Within rev-vdW-DF2, the step SiIOCH(CH3)2* → CH3CH(CH3)O* + SiI* on the (131) surface of C54-TiSi2 (a < b < c) with Si/Ti termination is found to have an O-Si bond length in the transition state (breaking bond) of 2.35 angstrom, a magnitude of the TS imaginary frequency with the slab atoms held fixed of 184 1/cm, a net QTAIM charge on the adsorbate in the transition state of -0.83 e and a change in forward activation energy on including zero-point energy of -0.03 eV.